Simulation summary

polar orthorhombic (Pca21) Hf0.5Zr0.5O2 with Lu on 6.25% of the cation sites and compensating vacancies on 1.56% of the O sites, (111) film at +2% biaxial strain, one quasi-random Hf15Zr15Lu2O63 cell, single domain, axis 1 the long one and 3 along the polarization as counted from fluorite by r2SCAN meta-GGA (remark: not checked against measurements) → elastic stiffness C11 275 GPa, elastic stiffness C22 367 GPa, elastic stiffness C33 371 GPa, elastic stiffness C23 112 GPa, elastic stiffness C13 72 GPa, elastic stiffness C12 97 GPa
polar Pca2₁ phase of Hf₀.₅Zr₀.₅O₂ with 6.25 cat.% Y and compensating vacancies on 1.56% of O sites, (111)-oriented film, ε = 0% (biaxial), one Hf₁₅Zr₁₅Y₂O₆₃ special quasirandom structure, monodomain, x1 along the long cell axis, x3 along P referenced to fluorite by DFT-LDA (remark: not checked against measurements) → elastic stiffness C11 395 GPa, elastic stiffness C22 391 GPa, elastic stiffness C33 382 GPa, elastic stiffness C23 135 GPa, elastic stiffness C13 133 GPa, elastic stiffness C12 166 GPa
wurtzite Al0.67Sc0.33N with Ti on 12.5% of the cation sites and compensating vacancies on 4.17% of the cation sites, stress-free, one quasi-random Al24Sc16Ti6N48 cell, single domain by r2SCAN meta-GGA (remark: not checked against measurements) → elastic stiffness C11 275 GPa, elastic stiffness C12 152 GPa, elastic stiffness C13 130 GPa, elastic stiffness C33 148 GPa, elastic stiffness C44 110 GPa
Ti-doped polar orthorhombic Hf₀.₅Zr₀.₅O₂ (Pca2₁) with Ti on 6.25% of cation sites, (001)-oriented film, ε = +3% (biaxial), one Hf₁₅Zr₁₅Ti₂O₆₄ special quasirandom structure, monodomain, x1 along the long cell axis, x3 along P referenced to fluorite by r²SCAN+rVV10 (remark: not checked against measurements) → elastic stiffness C11 106 GPa, elastic stiffness C22 338 GPa, elastic stiffness C33 330 GPa, elastic stiffness C23 98 GPa, elastic stiffness C13 24 GPa, elastic stiffness C12 10 GPa
polar Pca2₁ phase of ZrO₂ with 6.25 cat.% Ba and 6.25 cat.% W, unstressed, one Zr₂₈Ba₂W₂O₆₄ special quasi-random structure, single-domain, long axis labelled 1, positive 3 along the polarization relative to the fluorite parent phase by DFT-LDA (remark: not checked against measurements) → elastic stiffness C11 329 GPa, elastic stiffness C22 351 GPa, elastic stiffness C33 322 GPa, elastic stiffness C23 139 GPa, elastic stiffness C13 114 GPa, elastic stiffness C12 146 GPa
Sn-doped polar orthorhombic (Pca2_1) HfO₂ with Sn on 6.25% of the cation sites and uncompensated vacancies on 3.12% of the O sites, unstressed, one Hf₃₀Sn₂O₆₂ special quasi-random structure, single-domain, long axis labelled 1, positive 3 along the polarization relative to the fluorite parent phase by HSE06 hybrid DFT (remark: not checked against measurements) → elastic stiffness C11 330 GPa, elastic stiffness C22 371 GPa, elastic stiffness C33 371 GPa, elastic stiffness C23 117 GPa, elastic stiffness C13 89 GPa, elastic stiffness C12 114 GPa
wurtzite-type AlN with scandium substituted on 50% of the cation sites, zero external stress, random alloy modelled by one Al₂₄Sc₂₄N₄₈ SQS, no domain walls by HSE06 hybrid DFT → elastic stiffness C11 289 GPa, elastic stiffness C12 163 GPa, elastic stiffness C13 141 GPa, elastic stiffness C33 121 GPa, elastic stiffness C44 119 GPa
wurtzite-type Al₀.₆₇Sc₀.₃₃N with lanthanum substituted on 8.33% of the cation sites, (0001) film, ε_xx = ε_yy = +1%, single SQS cell (Al₂₈Sc₁₆La₄N₄₈), single ferroelectric domain by r2SCAN meta-GGA (remark: not checked against measurements) → elastic stiffness C11 247 GPa, elastic stiffness C12 129 GPa, elastic stiffness C13 118 GPa, elastic stiffness C33 197 GPa, elastic stiffness C44 87 GPa